DFT results

Compound & Space group & System & Functional & Remark & Result \\
\hline
cubic SrNb$_{2}$O$_{6}$ & Pm$\bar{3}$ & (100) face & r²SCAN+rVV10 & about 1.4 eV more on a face of like energy; the crystal distorts in a learned potential & semilocal electron affinity 3.95 eV; semilocal ionisation energy 5.91 eV \\
tetragonal Cd$_{4}$Te$_{3}$Se & I$\bar{4}$2m & - & DFT-HSE06 & - & calculated least direct gap 1.48 eV; calculated band gap with spin-orbit coupling 1.22 eV \\
cubic YbTh$_{31}$ & Pm$\bar{3}$m & - & DFT-PBEsol & - & volume 30.3 Å³/atom \\
monoclinic CaHo$_{2}$Te$_{2}$Se$_{2}$ & P2/m & (001) face & r²SCAN+rVV10 & - & surface energy 0.60 J/m2 \\
HgInAlO4 & Imma & - & DFT-r2SCAN & - & bulk modulus 154 GPa \\
orthorhombic Fe$_{3}$Ga$_{2}$Ge$_{4}$ & Cmcm & - & DFT-r2SCAN & - & shear modulus 65 GPa; Young's modulus 163 GPa \\
rhombohedral Y$_{2}$Hf$_{2}$N$_{3}$ & R$\bar{3}$m & - & DFT-r2SCAN & - & density 9.14 g/cm³; energy above competing phases 123 meV/atom; cohesive energy 6.64 eV/atom; states at Fermi level 0.49 per eV per atom \\
monoclinic Y$_{2}$Zr$_{2}$N$_{3}$ & C2/m & - & DFT-r2SCAN & - & volume 15.3 Å³/atom \\
SrHf3N4 & R-3m & (01-18) surface & DFT-r2SCAN & - & work function 2.14 eV \\
orthorhombic NaAlO$_{2}$ & Pna2$_{1}$ & (110) face & r²SCAN+rVV10 & - & ionization energy 4.00 eV \\
Hf4C3P & R-3m & - & DFT-r2SCAN & - & density 11.77 g/cm³; energy above competing phases 21 meV/atom; cohesive energy 7.61 eV/atom; states at Fermi level 0.13 per eV per atom \\
Sn7SiO8(SO4)8 & P-1 & - & r²SCANh & - & calculated band gap 4.89 eV \\
orthorhombic KAg$_{2}$In$_{3}$ & Cmcm & - & DFT-r2SCAN & - & shear modulus 17 GPa; Young's modulus 45 GPa \\
monoclinic Ag$_{15}$CdIn$_{15}$SnSe$_{16}$S$_{16}$ & C2 & NSP calculation & HSEsol & - & density 5.42 g/cm³ \\
monoclinic Cu$_{6}$Zn$_{3}$Sn$_{3}$Se$_{4}$S$_{8}$ & Cm & - & DFT-r2SCAN & - & density 5.00 g/cm³; energy above competing phases 19 meV/atom; cohesive energy 3.49 eV/atom \\
monoclinic Mg$_{3}$In$_{2}$Se$_{6}$ & Cc & - & DFT-r2SCAN & - & net moment 0.00 μB/atom \\